* RbCdCl3 in Pnma: r²SCAN+rVV10 elongation of the equilibrium shape 1.184, flatness of the equilibrium shape 1.06, share of the equilibrium shape on its main form of face 24 %, mean surface energy of the equilibrium shape 0.30 J/m², formation energy of a 5 nm particle -1.757 eV per atom, sphericity of the equilibrium shape 0.93
* LiCuMnCl4 in Imma, No. 74: r²SCAN+U+rVV10 elongation of the equilibrium shape 1.1, flatness of the equilibrium shape 1.26, share of the equilibrium shape on its main form of face 41 %, mean surface energy of the equilibrium shape 0.35 J/m², formation energy of a 5 nm particle -1.391 eV per atom, sphericity of the equilibrium shape 0.91